Computed values

At the transition-state theory on optB88-vdW//r2SCAN+rVV10 level, the reaction F* + HfCl4 → Cl* + HfFCl3 at a full inhibitor layer of aniline (bound by aniline → aniline*; 3.3 per nm²) on a-HfO2 surface covered with fluorine at 6.7 atoms/nm² (1.19 nm² supercell, gas pressure 10 Pa) (remark: not checked against measurements; from a constrained structure, not a true saddle; one patch of a glass that a learned potential made; the slab has a lower form; the top may be a constrained point on the way into the layer; with estimated vibrations) shows a log10 of the rate constant of the reverse reaction in s⁻¹ at 250 °C of 6.9 and a log10 of the reaction probability per surface collision at 250 °C of -5.3.